{"formula": "La₂OSeF₂", "sg": "R3̄m, #166", "xc": "r2SCAN", "rms displacement at 298 K (La, c) [Å]": 0.075, "rms displacement at 298 K (La, perpendicular to c) [Å]": 0.072, "rms displacement at 298 K (O, c) [Å]": 0.084, "rms displacement at 298 K (O, perpendicular to c) [Å]": 0.093, "rms displacement at 298 K (Se, c) [Å]": 0.078, "rms displacement at 298 K (Se, perpendicular to c) [Å]": 0.089}
{"formula": "V₂Nb₂BaO₁₁", "sg": "R3̄m, #166", "xc": "r2SCAN", "remark": "has imaginary modes", "most imaginary phonon frequency [cm-1]": -40, "highest phonon frequency [cm-1]": 1026, "highest longitudinal phonon frequency at gamma [cm-1]": 1026}
{"formula": "NiMg₇Si₄O₁₆", "sg": "P1̄, #2", "case": "calculated at 600 K", "xc": "r2SCAN+U", "lattice thermal conductivity (a) [W/(m K)]": 6.4, "lattice thermal conductivity (b) [W/(m K)]": 5.4, "lattice thermal conductivity (c) [W/(m K)]": 3.0}
{"formula": "PdNa₂Se₂", "sg": "Cmc2₁, #36", "xc": "r2SCAN", "remark": "signs depend on the cell's orientation", "piezoelectric strain coefficient (d15) [pC/N]": -13.4, "piezoelectric strain coefficient (d24) [pC/N]": -3.8, "piezoelectric strain coefficient (d31) [pC/N]": 0.0, "piezoelectric strain coefficient (d32) [pC/N]": 2.7, "piezoelectric strain coefficient (d33) [pC/N]": -2.0}
{"formula": "CuBaSi₂P₃", "sg": "P2₁/m, #11", "case": "n-type carriers", "xc": "HSE06+SOC", "Seebeck coefficient at 600 K (doping 1e+18 per cm³) [μV/K]": -497, "Seebeck coefficient at 600 K (doping 1e+19 per cm³) [μV/K]": -301, "Seebeck coefficient at 600 K (doping 1e+20 per cm³) [μV/K]": -121}
{"formula": "ZnNiC₄N₄", "sg": "P4₂/mcm, #132", "xc": "r2SCAN", "highest polar longitudinal frequency [cm-1]": 2247}
{"formula": "Dy₂OS₂", "sg": "Pnma, #62", "case": "calculated at 600 K", "xc": "r2SCAN", "frequency below which heat is carried in 100 nm grains (50%) [cm-1]": 57, "frequency below which heat is carried in 100 nm grains (90%) [cm-1]": 197}
{"formula": "Hf₅Si₃", "sg": "P6₃/mcm, #193", "xc": "r2SCAN", "thermal expansion at 300 K (a) [ppm/K]": 4.2, "thermal expansion at 300 K (b) [ppm/K]": 4.2, "thermal expansion at 300 K (c) [ppm/K]": 13.2}
{"formula": "Al₁₂CaSi₄O₂₇", "sg": "P3̄, #147", "case": "n-type carriers", "xc": "r2SCAN+SOC", "highest power factor over relaxation time (300 K) [×10¹⁰ W/(m K² s)]": 2.8, "highest power factor over relaxation time (600 K) [×10¹⁰ W/(m K² s)]": 7.0, "highest power factor over relaxation time (900 K) [×10¹⁰ W/(m K² s)]": 10}
{"formula": "AgMgP", "sg": "F4̄3m, #216", "case": "calculated at 300 K", "xc": "r2SCAN", "cubic forces at classical thermal displacements percent of harmonic": 26, "four phonon percent of heat carrying phonons scattering": 28, "tunnelling percent of conductivity": 4}
{"formula": "monoclinic SiP₂O₇", "case": "n-type carriers", "xc": "r2SCAN+SOC", "Seebeck coefficient at 600 K (doping 1e+18 per cm³) [μV/K]": -499, "Seebeck coefficient at 600 K (doping 1e+19 per cm³) [μV/K]": -303, "Seebeck coefficient at 600 K (doping 1e+20 per cm³) [μV/K]": -125}
{"formula": "BaHBr", "sg": "P4/nmm, #129", "case": "hole transport", "xc": "HSE06+SOC", "Seebeck coefficient at 300 K (doping 1e+18 per cm³) [μV/K]": 514, "Seebeck coefficient at 300 K (doping 1e+19 per cm³) [μV/K]": 318, "Seebeck coefficient at 300 K (doping 1e+20 per cm³) [μV/K]": 142, "Seebeck coefficient at 300 K (doping 1e+21 per cm³) [μV/K]": 45}